When the reaction [C5H7O2]* + Hf(OiPr)4 → OiPr* + [C5H7O2]Hf(OiPr)3 (Hf(OiPr)4 = tetraisopropoxohafnium) at a full inhibitor layer of acetylacetone (enol) (bound by Hacac + NH2* → C5H7O2* + NH3; 3.4 per nm²) on a-Si3N4 surface bearing 4.3 NH2 groups and 4.3 NH groups per nm² (1.16 nm² cell) is calculated with r2SCAN+rVV10 (remark: not checked against measurements; from a constrained structure, not a true saddle; its edge-sharing tetrahedra may be unusually reactive; one patch of a glass that a learned potential made; the slab has a lower form), the transition-state level, with the zero of energy at the separated reactants is 4.15 eV. We ran ωB97M-V//r2SCAN+rVV10 on the reaction [C2H3O2]* + Hf(OtBu)4 → OtBu* + [C2H3O2]Hf(OtBu)3 (Hf(OtBu)4 = tetrakis(tert-butoxo)hafnium) at a full inhibitor layer of acetic acid (bound by AcOH + OH* → C2H3O2* + H2O; 3.4 per nm²) on amorphous SiO2 with 4.1 OH per 100 Å² of surface (1.45 nm² cell) (remark: not checked against measurements; an unconfirmed saddle; one patch of a glass that a learned potential made; the slab has a lower form) and found that its transition-state level, with the zero of energy at the separated reactants is -0.36 eV and its surface reaction barrier starting from the adsorbed state is 0.99 eV. We ran r2SCAN+rVV10 on the reaction MoCl5 → MoCl4* + Cl* at a full inhibitor layer of (dimethylamino)trimethylsilane (bound by SiMe3(NMe2) → SiC4H12N* + CH3*; 0.9 per nm²) on bare amorphous Al2O3 substrate (1.11 nm² cell) (remark: not checked against measurements; an unconfirmed saddle; one patch of a glass that a learned potential made) and found that its transition-state level, with the zero of energy at the separated reactants is -0.98 eV and its surface reaction barrier starting from the adsorbed state is 0.41 eV. When the reaction Hf(NMe2)4 → C8H23HfN4* + H* (by C-H scission; Hf(NMe2)4 = tetrakis(dimethylamido)hafnium) at a full inhibitor layer of (dimethylamino)trimethylsilane (bound by SiMe3(NMe2) → SiC5H14N* + ½ H2; 1.9 per nm²) on clean (0001) surface of ruthenium (1.57 nm² cell) is calculated with optB88-vdW//r2SCAN+rVV10 (remark: not checked against measurements; the inhibitors move aside, over an unknown barrier), the transition-state level, with the zero of energy at the separated reactants is 0.32 eV, the surface reaction barrier starting from the adsorbed state is 1.17 eV, the ΔE‡ shift of the TS level by the inhibitor (inhibited − uninhibited, best site on each) is 3.04 eV and the energy of the adsorbed products relative to the separated reactants is -0.21 eV. When the reaction Mo(MeCp)(CO)2(NO) → Mo(MeCp)(CO)(NO)* + CO* (Mo(MeCp)(CO)2(NO) = dicarbonyl(methylcyclopentadienyl)(nitrosyl)molybdenum) on clean (110) surface of tungsten (1.13 nm² cell) is calculated with rev-vdW-DF2//r2SCAN+rVV10 (remark: r2SCAN+rVV10 missed its lab check on barriers), the transition-state level, with the zero of energy at the separated reactants is -5.79 eV. When the reaction O-[C3H9Si]* + Hf(MeCp)2Me(OMe) → O-Hf(MeCp)2(OMe)* + [C3H9Si]Me (Hf(MeCp)2Me(OMe) = methoxo(methyl)bis(methylcyclopentadienyl)hafnium) at a full inhibitor layer of (dimethylamino)trimethylsilane (bound by SiMe3(NMe2) + H* → SiC3H9* + C2H7N; 2.5 per nm²), less one molecule per cell, on amorphous HfO2 with 6.7 OH per 100 Å² of surface (1.19 nm² cell) is calculated with ωB97M-V//r2SCAN+rVV10 (remark: not checked against measurements; an unconfirmed saddle; one patch of a glass that a learned potential made), the transition-state level, with the zero of energy at the separated reactants is 1.74 eV and the surface reaction barrier starting from the adsorbed state is 3.09 eV. When the reaction Ru(dmbd)(CO)3 → Ru(dmbd)(CO)2* + CO* (Ru(dmbd)(CO)3 = tricarbonyl(2,3-dimethylbutadiene)ruthenium) at a full inhibitor layer of pyridine (bound by pyridine → C5H4N* + ½ H2; 4.7 per nm²), less one molecule per cell, on clean (111) surface of copper (1.48 nm² cell) is calculated with r2SCAN+rVV10 (remark: not checked against measurements; an unconfirmed saddle), the transition-state level, with the zero of energy at the separated reactants is 1.09 eV and the surface reaction barrier starting from the adsorbed state is 2.01 eV.